Simulation summary

## V5IrSi2 in P-4m2
PET-OMat-S (machine-learned potential) results
elastic constant C44: 102.4 GPa
Poisson's ratio (Hill average): 0.267
longitudinal speed of sound in a polycrystal: 6.722 km/s
transverse speed of sound in a polycrystal: 3.789 km/s
elastic Debye temperature: 533.1 K

## TaPt3 in Pm-3m
r²SCAN results
elastic constant C44: 68.63 GPa
Poisson's ratio (Hill average): 0.383
longitudinal speed of sound in a polycrystal: 4.332 km/s
transverse speed of sound in a polycrystal: 1.889 km/s
elastic Debye temperature: 253.7 K

## trigonal Co3Pd2 in P-3m1
EAM (force field) results
elastic constant C44: 53.22 GPa
Poisson's ratio (Hill average): 0.355
longitudinal speed of sound in a polycrystal: 5.118 km/s
transverse speed of sound in a polycrystal: 2.423 km/s
elastic Debye temperature: 346.9 K

## tetragonal MgNi4Zn3 in P4/mmm, cell parameters taken from MgPd4Zn3
MACE-MPA-0 (machine-learned potential) results
elastic constant C44: 49.32 GPa
Poisson's ratio (Hill average): 0.295
longitudinal speed of sound in a polycrystal: 3.433 km/s
transverse speed of sound in a polycrystal: 1.852 km/s
elastic Debye temperature: 250.6 K

## cubic ZrOs2Sn in Fm-3m
r²SCAN results
elastic constant C44: 126.3 GPa
Poisson's ratio (Hill average): 0.281
longitudinal speed of sound in a polycrystal: 5.243 km/s
transverse speed of sound in a polycrystal: 2.895 km/s
elastic Debye temperature: 373.7 K

## RhGe2 in Fm-3m
GGA-PBEsol results
elastic constant C44: 20.50 GPa
Poisson's ratio (Hill average): 0.437
longitudinal speed of sound in a polycrystal: 4.506 km/s
transverse speed of sound in a polycrystal: 1.509 km/s
elastic Debye temperature: 199.4 K

## ZrMnPd6 in P4/mmm
MACE-MPA-0 (machine-learned potential) results
elastic constant C44: 91.62 GPa
Poisson's ratio (Hill average): 0.302
longitudinal speed of sound in a polycrystal: 4.959 km/s
transverse speed of sound in a polycrystal: 2.641 km/s
elastic Debye temperature: 348.5 K

## tetragonal Pd4Cu3Pb in I4/mmm
PET-MAD-S 1.6 (machine-learned potential) results
elastic constant C44: 62.38 GPa
Poisson's ratio (Hill average): 0.353
longitudinal speed of sound in a polycrystal: 4.077 km/s
transverse speed of sound in a polycrystal: 1.942 km/s
elastic Debye temperature: 265.2 K

## tetragonal BaCuAs in I41md
MACE-MPA-0 (machine-learned potential) results
elastic constant C44: 28.95 GPa
Poisson's ratio (Hill average): 0.233
longitudinal speed of sound in a polycrystal: 3.757 km/s
transverse speed of sound in a polycrystal: 2.216 km/s
elastic Debye temperature: 247.7 K

## trigonal Ba2SnTe3 in P-3m1
PET-OMat-S (machine-learned potential) results
elastic constant C44: 26.78 GPa
Poisson's ratio (Hill average): 0.267
longitudinal speed of sound in a polycrystal: 3.203 km/s
transverse speed of sound in a polycrystal: 1.805 km/s
elastic Debye temperature: 173.8 K

## tetragonal Hf2FePdP2 in P-4m2
PET-OMat-S (machine-learned potential) results
elastic constant C44: 71.70 GPa
Poisson's ratio (Hill average): 0.314
longitudinal speed of sound in a polycrystal: 4.941 km/s
transverse speed of sound in a polycrystal: 2.575 km/s
elastic Debye temperature: 335.6 K

## rhombohedral KIrTe2 in R-3m
MACE-MPA-0 (machine-learned potential) results
elastic constant C44: 14.82 GPa
Poisson's ratio (Hill average): 0.281
longitudinal speed of sound in a polycrystal: 3.100 km/s
transverse speed of sound in a polycrystal: 1.712 km/s
elastic Debye temperature: 185.7 K

## cubic Co3Sb in Pm-3m
GGA-PBEsol results
elastic constant C44: 145.7 GPa
Poisson's ratio (Hill average): 0.270
longitudinal speed of sound in a polycrystal: 6.144 km/s
transverse speed of sound in a polycrystal: 3.446 km/s
elastic Debye temperature: 497.9 K

## K2NiCl5 in I4mm
MACE-MPA-0 (machine-learned potential) results
elastic constant C44: 9.33 GPa
Poisson's ratio (Hill average): 0.295
longitudinal speed of sound in a polycrystal: 3.570 km/s
transverse speed of sound in a polycrystal: 1.926 km/s
elastic Debye temperature: 208.9 K

## HfSiSe in P4/nmm
r²SCAN results
remark: doubtful: it relaxed to a cell whose proportions differ from the given one's by over 8%
elastic constant C44: 44.55 GPa
Poisson's ratio (Hill average): 0.157
longitudinal speed of sound in a polycrystal: 3.725 km/s
transverse speed of sound in a polycrystal: 2.375 km/s
elastic Debye temperature: 290.2 K

## tetragonal Fe4IrPdSi2 in P-4m2
PET-OMat-S (machine-learned potential) results
elastic constant C44: 81.61 GPa
Poisson's ratio (Hill average): 0.360
longitudinal speed of sound in a polycrystal: 5.258 km/s
transverse speed of sound in a polycrystal: 2.458 km/s
elastic Debye temperature: 354.9 K